Simulation summary

RPBE predicts that a coherent epitaxial Fe film on Ru(0001) (remark: the same calculation in r2SCAN+rVV10 missed its lab check on wetting) has a layer 1 addition energy per atom, relative to the equilibrium bulk metal (negative: wets) of 0.13 eV, an excess surface energy of the monolayer-covered substrate over the bare substrate, bulk-metal reference of 0.31 J m⁻², an average energy per atom to desorb the whole first monolayer as free atoms of 4.14 eV and a subsurface burial energy of the first monolayer, per atom (negative if burial is favored) of 0.12 eV.
RPBE gives a coherent epitaxial Os film on Cu(110) (remark: the same calculation in r2SCAN+rVV10 missed its lab check on wetting; a stack has a lower form in a 2×2 cell) a layer 1 addition energy per atom, relative to the equilibrium bulk metal (negative: wets) of 2.07 eV, an energy per atom to add ML 2, referenced to strain-free bulk metal of -0.43 eV, an excess surface energy of the monolayer-covered substrate over the bare substrate, bulk-metal reference of 3.48 J m⁻², an average energy per atom to desorb the whole first monolayer as free atoms of 5.52 eV and a subsurface burial energy of the first monolayer, per atom (negative if burial is favored) of -0.86 eV.
r2SCAN+rVV10 gives pseudomorphic Ta on bare θ-TaN(0001), ending in Ta (remark: this method missed its lab check on wetting; the slab's magnetism may be an artefact) a layer 1 addition energy per atom, relative to the equilibrium bulk metal (negative: wets) of -0.18 eV, an energy per atom to add ML 2, referenced to strain-free bulk metal of 0.10 eV, an energy per atom to add ML 3, referenced to strain-free bulk metal of 0.12 eV, an excess surface energy of the monolayer-covered substrate over the bare substrate, bulk-metal reference of -0.39 J m⁻² and an average energy per atom to desorb the whole first monolayer as free atoms of 8.49 eV.
PBEsol gives a coherent epitaxial Os film on Rh(111) (remark: the same calculation in r2SCAN+rVV10 missed its lab check on wetting) a layer 1 addition energy per atom, relative to the equilibrium bulk metal (negative: wets) of 0.42 eV, an energy per atom to add ML 2, referenced to strain-free bulk metal of -0.07 eV, an energy per atom to add ML 3, referenced to strain-free bulk metal of 0.05 eV, an excess surface energy of the monolayer-covered substrate over the bare substrate, bulk-metal reference of 1.10 J m⁻², an average energy per atom to desorb the whole first monolayer as free atoms of 9.04 eV and a subsurface burial energy of the first monolayer, per atom (negative if burial is favored) of -0.40 eV.